First-principles data

compound & symmetry & system & method & remark & result \\
\hline
ZrSnO$_4$ & Pca2$_1$ & - & r2SCAN & - & ρ 6.22 g/cm3; E$_{coh}$ per atom 6.16 eV atom⁻¹ \\
Sc2HfZrN4 & P4/mmm & - & PBEsol & - & e-ph-limited resistivity at 300 K, minimised over current direction 8.97 μΩ·cm; ρ$_{max}$/ρ$_{min}$ over crystal directions 1.06; electrical resistivity of a square nanowire 8 nm wide at 300 K 17.8 μΩ·cm \\
CuI$_7$ & Cm & - & r²SCAN+rVV10 & - & magnetic moment per atom 0.00 μB per atom \\
ThMgGe & I4/mmm & - & phonons alone in PBEsol, at 300 K & - & electron mean free path at 300 K 12.4 nm \\
2H-LiNbS$_2$ & P6$_3$/mmc & temperature: 300, bands: hse06, carriers: holes, doping: 19 & perturbation theory (r²SCAN) & - & ε$_∞$ (AMSET input) 11.6 \\
AgGeBr$_3$ & R3c & - & r²SCAN+rVV10 & - & low-frequency dielectric constant 18.9 \\
Y$_2$Co$_2$I & P6$_3$/mmc & - & r²SCAN+rVV10 & - & magnetic moment per atom 0.00 μB per atom \\
IrCuGaAl & Cmme & - & r2SCAN & - & ρ 10.93 g/cm3; energy relative to the most stable decomposition products 14 meV per atom; E$_{coh}$ per atom 4.92 eV atom⁻¹; Fermi-level density of states 0.09 per eV per atom \\
Rb$_4$Sr$_2$Sb$_2$O & I4/mmm & - & HSE06 & - & theoretical VBM–CBM gap 1.33 eV \\
HfNCl & R-3m & - & r²SCAN+rVV10 & - & average volume per atom 16.9 Å^3/atom \\
RbScPb & P4/nmm & - & r2SCAN & - & ρ 4.94 g/cm3; energy relative to the most stable decomposition products 15 meV per atom; E$_{coh}$ per atom 2.93 eV atom⁻¹ \\
CaAgBr$_3$ & R-3c & - & r²SCAN+rVV10 & - & magnetic moment per atom 0.00 μB per atom \\
ErGa$_3$ & Pm-3m & - & r2SCAN & 4f moments left out & magnetic moment per atom 0.00 μB per atom \\
CaNiAsH$_2$ & P-6m2 & - & r2SCAN & - & ρ 4.71 g/cm3; energy relative to the most stable decomposition products 40 meV per atom; E$_{coh}$ per atom 3.41 eV atom⁻¹; Fermi-level density of states 0.24 per eV per atom \\
Sr$_3$Sc$_2$O$_5$I$_2$ & Cmmm & - & r²SCAN+rVV10 & - & conduction-band effective mass 0.85 m_e \\
TbBiNb$_2$O$_8$ & C2 & - & r2SCAN & - & hydrostatic piezoelectric charge coefficient 3.6 pC/N; minimum principal converse piezoelectric coefficient d with the field along the polar axis -8.3 pC/N; largest shear component of the piezoelectric tensor d$_{ij}$ 18.1 pC/N; maximum thickness-shear electromechanical coupling coefficient k² 2.2 % \\